| compound | system | method | remark | result |
|---|---|---|---|---|
| methylated amorphous SiO2 (a model of SiOCH), with 2.8 Si-CH3 and 1.4 OH per nm² | reaction O-H* + Mn(iPr-amd)2 → O-Mn(iPr-amd)* + HiPr-amd (Mn(iPr-amd)2 = bis(N,N'-diisopropylacetamidinato)manganese) at a full inhibitor layer of (dimethylamino)trimethylsilane (bound by SiMe3(NMe2) + H* → SiC3H9* + C2H7N; 0.7 per nm²), 1.45 nm² cell, gas at 10 Pa | transition-state theory on ωB97M-V//r2SCAN+rVV10 | not checked against measurements; from a constrained structure, not a true saddle; one patch of a glass that a learned potential made; the product can fall back, so it assumes a further step that takes 1 s; the slab may have a lower form; with estimated vibrations | log10(net TOF / s⁻¹) at 150 °C, without competing reactions 2.1; log10(net TOF / s⁻¹) at 250 °C, without competing reactions 0.3; log10(net TOF / s⁻¹) at 350 °C, without competing reactions -0.4 |
| bare TiN(100) | reaction C2H5S* → C2H4 + S* + H* at a full inhibitor layer of diethyl sulfide (bound by Et2S → C2H5S* + C2H5*; 2.2 per nm²), 1.78 nm² cell | transition-state theory on r2SCAN+rVV10 | this method missed its lab check on layers' densities and losses; with estimated vibrations | log10(net TOF / s⁻¹) at 150 °C, without competing reactions -9.3; log10(net TOF / s⁻¹) at 250 °C, without competing reactions -5.0; log10(net TOF / s⁻¹) at 350 °C, without competing reactions -2.0; log10(net TOF / s⁻¹) at 450 °C, without competing reactions 0.2 |
| amorphous HfO2 with 6.7 OH per nm² | reaction [C6H5N]H* + Hf(NEtMe)4 → [C6H5N]Hf(NEtMe)3* + HNEtMe (Hf(NEtMe)4 = tetrakis(ethylmethylamido)hafnium) at a full inhibitor layer of aniline (bound by aniline + OH* → C6H6N* + H2O; 4.2 per nm²), less one molecule per cell,, 1.19 nm² cell, gas at 10 Pa | transition-state theory on optB88-vdW//r2SCAN+rVV10 | not checked against measurements; crowded by its periodic images; one patch of a glass that a learned potential made; with estimated vibrations | log10(net TOF / s⁻¹) at 150 °C, without competing reactions -0.7; log10(net TOF / s⁻¹) at 250 °C, without competing reactions -1.2; log10(net TOF / s⁻¹) at 350 °C, without competing reactions -1.6 |
| bare W(110) surface | reaction C2H5S* → C2H5* + S* at a full inhibitor layer of diethyl sulfide (bound by Et2S → C2H5S* + C2H5*; 2.7 per nm²), 1.48 nm² periodic slab model | transition-state theory on rev-vdW-DF2//r2SCAN+rVV10 | r2SCAN+rVV10 missed its lab check on layers' densities and losses; the loss may only thin the layer; the product can fall back, so it assumes a further step that takes 1 s; the products may lie far above their lowest places; with estimated vibrations | log10(net TOF / s⁻¹) at 150 °C, without competing reactions 10.1; log10(net TOF / s⁻¹) at 250 °C, without competing reactions 8.2; log10(net TOF / s⁻¹) at 350 °C, without competing reactions 6.9; log10(net TOF / s⁻¹) at 450 °C, without competing reactions 5.9 |
| bare Cu(111) | reaction Ru(PhEt)(Et-chd) → Ru(Et-chd)* + PhEt* (Ru(PhEt)(Et-chd) = (1-ethyl-1,4-cyclohexadiene)(ethylbenzene)ruthenium), 1.48 nm² cell, gas at 10 Pa | transition-state theory on optB88-vdW//r2SCAN+rVV10 | r2SCAN+rVV10 missed its lab check on sticking probabilities; a by-product's leaving isn't counted; the product can fall back, so it assumes a further step that takes 1 s; the saddle may be that of another motion | log10(net TOF / s⁻¹) at 150 °C, without competing reactions 2.6; log10(net TOF / s⁻¹) at 250 °C, without competing reactions 1.5; log10(net TOF / s⁻¹) at 350 °C, without competing reactions -0.5; log10(net TOF / s⁻¹) at 450 °C, without competing reactions -2.1 |
| bare Ru(0001) surface | reaction CoCp2 → Co(C5H5)* + C5H5* (CoCp2 = bis(cyclopentadienyl)cobalt) at a full inhibitor layer of bis(dimethylamino)dimethylsilane (bound by SiMe2(NMe2)2 → SiC6H17N2* + ½ H2; 1.9 per nm²), 1.57 nm² supercell, gas pressure 10 Pa | transition-state theory on r2SCAN+rVV10 | not checked against measurements; from a constrained structure, not a true saddle; the inhibitors move aside, over an unknown barrier; the product can fall back, so it assumes a further step that takes 1 s; with estimated vibrations | log10(net TOF / s⁻¹) at 150 °C, without competing reactions -12.3; log10(net TOF / s⁻¹) at 250 °C, without competing reactions -12.8; log10(net TOF / s⁻¹) at 350 °C, without competing reactions -13.1 |